{"formula": "ThCoNiGa2", "sg": "P4/nmm", "xc": "r2SCAN", "density [g/cc]": 9.66, "energy above the convex hull of competing phases [meV atom⁻¹]": 46, "atomisation energy per atom [eV atom⁻¹]": 4.70, "DOS(E_F) [per eV per atom]": 0.63}
{"formula": "ZnTiN2", "sg": "Pna21", "xc": "r2SCAN", "density [g/cc]": 4.90, "atomisation energy per atom [eV atom⁻¹]": 5.00}
{"formula": "LaPr3Ga4O12", "sg": "Pm", "xc": "r2SCAN", "density [g/cc]": 7.29, "energy above the convex hull of competing phases [meV atom⁻¹]": 0}
{"formula": "barium zinc oxide Ba2ZnO3", "sg": "Imm2, no. 44", "xc": "r2SCAN", "density [g/cc]": 6.08, "energy above the convex hull of competing phases [meV atom⁻¹]": 121, "atomisation energy per atom [eV atom⁻¹]": 4.68}
{"formula": "nickel gallium antimonide Ni2GaSb2", "sg": "P-3m1, no. 164", "xc": "r2SCAN", "density [g/cc]": 7.02, "energy above the convex hull of competing phases [meV atom⁻¹]": 86, "atomisation energy per atom [eV atom⁻¹]": 3.65, "DOS(E_F) [per eV per atom]": 0.41}
{"formula": "Li-Ni-Cu-Bi compound Li7Ni8CuBi8", "sg": "Fm-3m, no. 225", "xc": "r2SCAN+rVV10", "density [g/cc]": 8.87, "energy above the convex hull of competing phases [meV atom⁻¹]": 24, "atomisation energy per atom [eV atom⁻¹]": 3.36, "DOS(E_F) [per eV per atom]": 0.43}
{"formula": "Ni-Cu-Ga compound Ni5Cu6Ga", "sg": "P63, no. 173", "xc": "r2SCAN", "density [g/cc]": 9.26, "energy above the convex hull of competing phases [meV atom⁻¹]": 37, "atomisation energy per atom [eV atom⁻¹]": 4.18, "DOS(E_F) [per eV per atom]": 0.61}
{"formula": "Ba2SrSi4", "sg": "P42/mnm", "xc": "r2SCAN", "density [g/cc]": 3.76, "energy above the convex hull of competing phases [meV atom⁻¹]": 18, "atomisation energy per atom [eV atom⁻¹]": 4.00}